{"compound": "CaCo2SiSb", "space_group": "I4mm", "system": "+2.4% biaxial strain in the (001) plane", "method": "GGA-PBEsol", "lowest optical-branch frequency at the BZ center (negative for an imaginary mode) [cm^-1]": 134.5}
{"compound": "Ga₇N₂P₂As₃", "space_group": "R3m", "method": "r²SCAN", "lowest optical-branch frequency at the BZ center (negative for an imaginary mode) [cm^-1]": 40.09}
{"compound": "Cd₄MnSeTe₄", "space_group": "R3m", "method": "PET-OMat-S (machine-learned potential)", "remark": "not the ground state", "lowest optical-branch frequency at the BZ center (negative for an imaginary mode) [cm^-1]": 21.25}
{"compound": "rutile TiO2", "space_group": "P42/mnm", "system": "at 2.5 GPa", "method": "PET-OMat-S (machine-learned potential)", "lowest optical-branch frequency at the BZ center (negative for an imaginary mode) [cm^-1]": -89.71}
{"compound": "Y2PtAu", "space_group": "Amm2", "method": "GGA-PBEsol", "lowest optical-branch frequency at the BZ center (negative for an imaginary mode) [cm^-1]": 73.05, "electron-phonon interaction constant lambda": 0.291, "electron mean free path at 300 K [nm]": 8.582}
{"compound": "Si₅C", "space_group": "P3m1", "system": "under biaxial strain of -1.6% in the (0001) plane", "method": "MACE-MPA-0 (machine-learned potential)", "lowest optical-branch frequency at the BZ center (negative for an imaginary mode) [cm^-1]": 94.95}
{"compound": "YPt₃P", "space_group": "P4mm", "method": "PET-MAD-S 1.6 (machine-learned potential)", "lowest optical-branch frequency at the BZ center (negative for an imaginary mode) [cm^-1]": 71.67}
{"compound": "MgZrIrCo", "space_group": "F4̄3m", "system": "under biaxial strain of -1.5% in the (110) plane", "method": "MACE-MPA-0 (machine-learned potential)", "lowest optical-branch frequency at the BZ center (negative for an imaginary mode) [cm^-1]": 163.7}
{"compound": "Sc₇In", "space_group": "Fm3̄m", "method": "DFT-LDA", "lowest optical-branch frequency at the BZ center (negative for an imaginary mode) [cm^-1]": 83.54}
{"compound": "YZn₃Cu₂", "space_group": "Cmmm", "method": "GGA-PBEsol", "lowest optical-branch frequency at the BZ center (negative for an imaginary mode) [cm^-1]": 66.15}
{"compound": "Li₃TaTe₄", "space_group": "P4̄3m", "method": "PET-OMat-S (machine-learned potential)", "lowest optical-branch frequency at the BZ center (negative for an imaginary mode) [cm^-1]": 31.07, "average lattice thermal conductivity at 300 K [W/(m K)]": 0.596, "average lattice thermal conductivity of the isotopically pure crystal at 300 K [W/(m K)]": 0.600}
{"compound": "CaB₂ZrO₆", "space_group": "R3̄c", "method": "r²SCAN", "lowest optical-branch frequency at the BZ center (negative for an imaginary mode) [cm^-1]": 57.25}
{"compound": "Na₃BiS₄", "space_group": "I4̄3m", "method": "PET-MAD-S 1.6+D3(BJ) (machine-learned potential)", "lowest optical-branch frequency at the BZ center (negative for an imaginary mode) [cm^-1]": 59.98}
{"compound": "HfCu2", "space_group": "P6/mmm", "method": "optB86b-vdW", "lowest optical-branch frequency at the BZ center (negative for an imaginary mode) [cm^-1]": 114.1}
{"compound": "Mg2PdPtH8", "space_group": "C2/m", "method": "PET-MAD-S 1.6 (machine-learned potential)", "lowest optical-branch frequency at the BZ center (negative for an imaginary mode) [cm^-1]": 68.21}
{"compound": "FeNi5", "space_group": "P4/mmm", "method": "EAM (force field)", "lowest optical-branch frequency at the BZ center (negative for an imaginary mode) [cm^-1]": 110.4}
{"compound": "Y₆InSnC₂", "space_group": "Fm3̄m", "system": "in the Y₆SnGeC₂ lattice", "method": "r²SCAN", "lowest optical-branch frequency at the BZ center (negative for an imaginary mode) [cm^-1]": 61.34}
{"compound": "Ru₅Ge", "space_group": "P3̄m1", "method": "PET-OMat-S (machine-learned potential)", "lowest optical-branch frequency at the BZ center (negative for an imaginary mode) [cm^-1]": -138.2}
{"compound": "In₂Al₄P₃Sb₃", "space_group": "P3m1", "method": "r²SCAN", "lowest optical-branch frequency at the BZ center (negative for an imaginary mode) [cm^-1]": 28.69}
{"compound": "Y₂Se₃", "space_group": "R3̄c", "system": "in the Sc₂Se₃ lattice", "method": "HSE", "lowest optical-branch frequency at the BZ center (negative for an imaginary mode) [cm^-1]": -28.01}
{"compound": "Rb₂AcLaSe₄", "space_group": "P2/m", "method": "r²SCAN", "lowest optical-branch frequency at the BZ center (negative for an imaginary mode) [cm^-1]": 50.46, "mean electronic dielectric constant ε∞": 4.566, "static refractive index n(0) averaged over directions": 2.137}
{"compound": "CuAlSe2", "space_group": "P3m1", "method": "rev-vdW-DF2", "lowest optical-branch frequency at the BZ center (negative for an imaginary mode) [cm^-1]": 41.18}
{"compound": "Ir₇Zn", "space_group": "Fm3̄m", "method": "HSE", "lowest optical-branch frequency at the BZ center (negative for an imaginary mode) [cm^-1]": 98.54}
{"compound": "inverse spinel Mg₂TiO₄", "space_group": "Imma", "method": "GGA-PBEsol", "lowest optical-branch frequency at the BZ center (negative for an imaginary mode) [cm^-1]": -60.49}
{"compound": "ordered CaTe₀.₆S₀.₂Se₀.₂", "space_group": "Cm", "method": "GGA-PBEsol", "lowest optical-branch frequency at the BZ center (negative for an imaginary mode) [cm^-1]": 63.72}
{"compound": "rock-salt YN", "space_group": "Fm-3m", "system": "+1.5% biaxial strain in the (001) plane, other dimensions held", "method": "HISS", "lowest optical-branch frequency at the BZ center (negative for an imaginary mode) [cm^-1]": 199.4}
{"compound": "Cs2AgAuTe2", "space_group": "P-6m2", "method": "optB88-vdW", "lowest optical-branch frequency at the BZ center (negative for an imaginary mode) [cm^-1]": 34.18}
{"compound": "BiVO₄", "space_group": "C2/m", "method": "SevenNet-l3i5 (machine-learned potential)", "lowest optical-branch frequency at the BZ center (negative for an imaginary mode) [cm^-1]": -52.69}
{"compound": "ordered Ga₀.₅Al₀.₅BN₂", "space_group": "R3m", "system": "external pressure of 3 GPa", "method": "r²SCAN", "lowest optical-branch frequency at the BZ center (negative for an imaginary mode) [cm^-1]": 135.7, "average lattice thermal conductivity at 300 K [W/(m K)]": 26.64, "phonon thermal conductivity perpendicular to the c-axis at 300 K [W/(m K)]": 30.75, "average lattice thermal conductivity of the isotopically pure crystal at 300 K [W/(m K)]": 27.46}
{"compound": "Hf₄SnPbAs₆", "space_group": "I4̄2m", "method": "GGA-PBEsol", "lowest optical-branch frequency at the BZ center (negative for an imaginary mode) [cm^-1]": 51.07}
{"compound": "Sr₂TlInBr₅Cl", "space_group": "P1", "method": "GGA-PBEsol", "lowest optical-branch frequency at the BZ center (negative for an imaginary mode) [cm^-1]": 33.21, "mean electronic dielectric constant ε∞": 3.578, "static refractive index n(0) averaged over directions": 1.892}
{"compound": "Mg₃Sc₃Cu₂", "space_group": "P6̄2m", "method": "GGA-PBEsol", "lowest optical-branch frequency at the BZ center (negative for an imaginary mode) [cm^-1]": 70.51}